crystal & system & functional & remark & result \\
\hline
clean Cu(111) & reaction Ru(EtCp)2 → Ru(EtCp)* + EtCp* (Ru(EtCp)2 = bis(ethylcyclopentadienyl)ruthenium) at a full inhibitor layer of 1,3-diisopropylimidazol-2-ylidene (bound by IiPr → IiPr*; 1.3 per nm²), less one molecule per cell,, in-plane cell area 1.48 nm², pressure of the gas 10 Pa & transition-state theory on rev-vdW-DF2//r2SCAN+rVV10 & not checked against measurements; with estimated vibrations & base-10 logarithm of the per-site net rate in s⁻¹ at 150 °C, assuming no competing reactions -14.3; base-10 logarithm of the per-site net rate in s⁻¹ at 250 °C, assuming no competing reactions -11.8; base-10 logarithm of the per-site net rate in s⁻¹ at 350 °C, assuming no competing reactions -11.2 \\
amorphous Al2O3 with 7.2 OH per nm² & reaction O-[C3H9Si]* + AlMe2(OiPr) → O-AlMe(OiPr)* + [C3H9Si]Me (AlMe2(OiPr) = isopropoxodimethylaluminium) at a full inhibitor layer of (dimethylamino)trimethylsilane (bound by SiMe3(NMe2) + H* → SiC3H9* + C2H7N; 2.7 per nm²), 1.11 nm² cell, gas at 10 Pa & transition-state theory on ωB97M-V//r2SCAN+rVV10 & not checked against measurements; one patch of a glass that a learned potential made; the slab has a lower form; with estimated vibrations & base-10 logarithm of the per-site net rate in s⁻¹ at 150 °C, assuming no competing reactions -6.1; base-10 logarithm of the per-site net rate in s⁻¹ at 250 °C, assuming no competing reactions -5.8; base-10 logarithm of the per-site net rate in s⁻¹ at 350 °C, assuming no competing reactions -5.6 \\
clean W(110) & reaction SiH2(NEt2)2 → SiH(NEt2)2* + H* (SiH2(NEt2)2 = bis(diethylamino)silane) at a full inhibitor layer of butanethiol (bound by BuSH → C4H9S* + ½ H2; 6.1 per nm²), in-plane cell area 1.48 nm², pressure of the gas 10 Pa & transition-state theory on rev-vdW-DF2//r2SCAN+rVV10 & not checked against measurements; from a constrained structure, not a true saddle; the final products' energy is unknown; the inhibitors move aside, over an unknown barrier; with estimated vibrations & base-10 logarithm of the per-site net rate in s⁻¹ at 150 °C, assuming no competing reactions -106.3; base-10 logarithm of the per-site net rate in s⁻¹ at 250 °C, assuming no competing reactions -86.6; base-10 logarithm of the per-site net rate in s⁻¹ at 350 °C, assuming no competing reactions -73.3 \\
amorphous HfO2 with 6.7 OH per nm² & reaction [C6H6N]* + GaMe3 → Me* + [C6H6N]GaMe2 (GaMe3 = trimethylgallium) at a full inhibitor layer of aniline (bound by aniline + OH* → C6H6N* + H2O; 4.2 per nm²), 1.19 nm² cell, gas at 10 Pa & transition-state theory on optB88-vdW//r2SCAN+rVV10 & not checked against measurements; from a constrained structure, not a true saddle; one patch of a glass that a learned potential made; with estimated vibrations & base-10 logarithm of the per-site net rate in s⁻¹ at 150 °C, assuming no competing reactions -18.5; base-10 logarithm of the per-site net rate in s⁻¹ at 250 °C, assuming no competing reactions -15.8; base-10 logarithm of the per-site net rate in s⁻¹ at 350 °C, assuming no competing reactions -13.8 \\
bare Ru(0001) & reaction HfCl4 → HfCl3* + Cl* at a full inhibitor layer of butyltrihydroxysilane (bound by Si(nBu)(OH)3 → SiC4H11O3* + ½ H2; 5.1 per nm²), less one molecule per cell,, 1.57 nm² cell, gas at 10 Pa & transition-state theory on rev-vdW-DF2//r2SCAN+rVV10 & not checked against measurements; from a constrained structure, not a true saddle; the rate leaves out the wait in a deeper state, so may be far too fast; the reference layer relaxed to a lower form; the top may be a constrained point on the way into the layer; with estimated vibrations & base-10 logarithm of the per-site net rate in s⁻¹ at 150 °C, assuming no competing reactions -8.2; base-10 logarithm of the per-site net rate in s⁻¹ at 250 °C, assuming no competing reactions -6.7; base-10 logarithm of the per-site net rate in s⁻¹ at 350 °C, assuming no competing reactions -5.7 \\
hydroxylated hexagonal La2O3(0001) (10.0 OH/nm²) & reaction Ru(tmm)(CO)3 → RuC7H6O3* (in which the surface's O-H bond parts; Ru(tmm)(CO)3 = tricarbonyl(trimethylenemethane)ruthenium) at a full inhibitor layer of aniline (bound by aniline + OH* → C6H6N* + H2O; 3.3 per nm²), in-plane cell area 1.20 nm², pressure of the gas 10 Pa & transition-state theory on rev-vdW-DF2//r2SCAN+rVV10 & not checked against measurements; includes a rearrangement of the surface; other bonds change too; the inhibitors move aside, over an unknown barrier; the slab has a lower form; the surface has many forms, and lower ones may exist; with estimated vibrations & base-10 logarithm of the per-site net rate in s⁻¹ at 150 °C, assuming no competing reactions -17.1; base-10 logarithm of the per-site net rate in s⁻¹ at 250 °C, assuming no competing reactions -14.1; base-10 logarithm of the per-site net rate in s⁻¹ at 350 °C, assuming no competing reactions -12.4 \\
amorphous Si3N4 with 4.3 NH2 and 4.3 NH per nm² & reaction N-H* + Ru(EtCp)(dmpd) → N-Ru(dmpd)* + EtCpH (Ru(EtCp)(dmpd) = (2,4-dimethylpentadienyl)(ethylcyclopentadienyl)ruthenium) at a full inhibitor layer of butanal (bound by butanal → C4H8O*; 0.9 per nm²), 1.16 nm² cell, gas at 10 Pa & transition-state theory on rev-vdW-DF2//r2SCAN+rVV10 & not checked against measurements; crowded by its periodic images; its edge-sharing tetrahedra may be unusually reactive; one patch of a glass that a learned potential made; the slab has a lower form; with estimated vibrations & base-10 logarithm of the per-site net rate in s⁻¹ at 150 °C, assuming no competing reactions -18.1; base-10 logarithm of the per-site net rate in s⁻¹ at 250 °C, assuming no competing reactions -14.1; base-10 logarithm of the per-site net rate in s⁻¹ at 350 °C, assuming no competing reactions -11.8 \\
amorphous SiO2 surface with 4.1 F atoms per nm² & reaction Ru(PhEt)(Et-chd) → Ru(PhEt)* + Et-chd (Ru(PhEt)(Et-chd) = (1-ethyl-1,4-cyclohexadiene)(ethylbenzene)ruthenium), in-plane cell area 1.45 nm², pressure of the gas 10 Pa & transition-state theory on optB88-vdW//r2SCAN+rVV10 & r2SCAN+rVV10 missed its lab check on sticking probabilities; a higher saddle may lie on the way; a lower path may exist; a structure isn't fully relaxed; an unconfirmed saddle; an upper limit; crowded by its periodic images; one patch of a glass that a learned potential made; the slab has a lower form & base-10 logarithm of the per-site net rate in s⁻¹ at 150 °C, assuming no competing reactions -26.0; base-10 logarithm of the per-site net rate in s⁻¹ at 250 °C, assuming no competing reactions -20.0; base-10 logarithm of the per-site net rate in s⁻¹ at 350 °C, assuming no competing reactions -15.9; base-10 logarithm of the per-site net rate in s⁻¹ at 450 °C, assuming no competing reactions -13.0 \\
clean TiN(100) & reaction [C6H6N]* + Co(CO)3(NO) → [C6H6N]Co(CO)2(NO)* + CO at a full inhibitor layer of aniline (bound by aniline → C6H6N* + ½ H2; 4.5 per nm²), in-plane cell area 1.78 nm², pressure of the gas 10 Pa & transition-state theory on rev-vdW-DF2//r2SCAN+rVV10 & not checked against measurements; a higher saddle may lie on the way; no saddle was found; the products lie above the transition state; with estimated vibrations & base-10 logarithm of the per-site net rate in s⁻¹ at 150 °C, assuming no competing reactions -29.9; base-10 logarithm of the per-site net rate in s⁻¹ at 250 °C, assuming no competing reactions -24.6; base-10 logarithm of the per-site net rate in s⁻¹ at 350 °C, assuming no competing reactions -20.9 \\
clean Co(0001) & reaction MoCl5 → MoCl5* (between the inhibitors) at a full inhibitor layer of butanal (bound by butanal → C4H7O* + ½ H2; 6.1 per nm²), less one molecule per cell,, in-plane cell area 1.47 nm², pressure of the gas 10 Pa & transition-state theory on r2SCAN+rVV10 & not checked against measurements; from a constrained structure, not a true saddle; the adsorbed precursor is ionized, so this holds only at about one per cell; the inhibitors move aside, over an unknown barrier; the product can fall back, so it assumes a further step that takes 1 s; the reference layer relaxed to a lower form; the top may be a constrained point on the way into the layer; with estimated vibrations & base-10 logarithm of the per-site net rate in s⁻¹ at 250 °C, assuming no competing reactions 4.1; base-10 logarithm of the per-site net rate in s⁻¹ at 400 °C, assuming no competing reactions 0.8; base-10 logarithm of the per-site net rate in s⁻¹ at 550 °C, assuming no competing reactions -1.9 \\
Si(110), with one H on each top Si atom & reaction Si-H* + HfCp(NMe2)3 → Si-Hf(NMe2)3* + CpH (HfCp(NMe2)3 = (cyclopentadienyl)tris(dimethylamido)hafnium), 1.25 nm² cell, gas at 10 Pa & transition-state theory on HSE06-D3(BJ)//r2SCAN+rVV10 & r2SCAN+rVV10 missed its lab check on sticking probabilities; with estimated vibrations & base-10 logarithm of the per-site net rate in s⁻¹ at 150 °C, assuming no competing reactions -22.2; base-10 logarithm of the per-site net rate in s⁻¹ at 250 °C, assuming no competing reactions -18.5; base-10 logarithm of the per-site net rate in s⁻¹ at 350 °C, assuming no competing reactions -16.0; base-10 logarithm of the per-site net rate in s⁻¹ at 450 °C, assuming no competing reactions -14.1 \\
bare cubic TaN(100), distorted & reaction Ta(NMe2)5 → Ta(NMe2)4* + NMe2* (Ta(NMe2)5 = pentakis(dimethylamido)tantalum) at a full inhibitor layer of acetic acid (bound by AcOH → C2H3O2* + ½ H2; 5.2 per nm²), 1.54 nm² cell, gas at 10 Pa & transition-state theory on rev-vdW-DF2//r2SCAN+rVV10 & not checked against measurements; from a constrained structure, not a true saddle; its electronic state is in doubt; the final products' energy is unknown; the ideal slab's distortion is peculiar to this cell; with estimated vibrations & base-10 logarithm of the per-site net rate in s⁻¹ at 150 °C, assuming no competing reactions -53.5; base-10 logarithm of the per-site net rate in s⁻¹ at 250 °C, assuming no competing reactions -44.3; base-10 logarithm of the per-site net rate in s⁻¹ at 350 °C, assuming no competing reactions -38.1 \\
amorphous MoO3 with 4.1 OH/nm² (model of the native oxide on Mo) & reaction O-[C4H12NSi]* + Ru(EtCp)2 → O-Ru(EtCp)* + [C4H12NSi]EtCp (Ru(EtCp)2 = bis(ethylcyclopentadienyl)ruthenium) at a full inhibitor layer of bis(dimethylamino)dimethylsilane (bound by SiMe2(NMe2)2 + H* → SiC4H12N* + C2H7N; 2.0 per nm²), less one molecule per cell,, in-plane cell area 1.46 nm², pressure of the gas 10 Pa & transition-state theory on r2SCAN+rVV10 & not checked against measurements; from a constrained structure, not a true saddle; its electronic state is in doubt; one patch of a glass that a learned potential made; the adsorbed precursor is ionized, so this holds only at about one per cell; with estimated vibrations & base-10 logarithm of the per-site net rate in s⁻¹ at 150 °C, assuming no competing reactions -31.0; base-10 logarithm of the per-site net rate in s⁻¹ at 250 °C, assuming no competing reactions -25.2; base-10 logarithm of the per-site net rate in s⁻¹ at 350 °C, assuming no competing reactions -21.3 \\
bare W2N(001) (tetragonal, β-Mo2N-type) & reaction Ru(tmm)(CO)3 → Ru(tmm)(CO)2* + CO* (Ru(tmm)(CO)3 = tricarbonyl(trimethylenemethane)ruthenium), in-plane cell area 1.46 nm², pressure of the gas 10 Pa & transition-state theory on rev-vdW-DF2//r2SCAN+rVV10 & this method missed its lab check on sticking probabilities; an unconfirmed saddle; its electronic state is in doubt; the adsorbed molecule has a nearly broken bond; the product can fall back, so it assumes a further step that takes 1 s; the saddle may be that of another motion; the slab has a lower form; with estimated vibrations & base-10 logarithm of the per-site net rate in s⁻¹ at 150 °C, assuming no competing reactions 3.6; base-10 logarithm of the per-site net rate in s⁻¹ at 250 °C, assuming no competing reactions 3.0; base-10 logarithm of the per-site net rate in s⁻¹ at 350 °C, assuming no competing reactions 2.5; base-10 logarithm of the per-site net rate in s⁻¹ at 450 °C, assuming no competing reactions 2.1 \\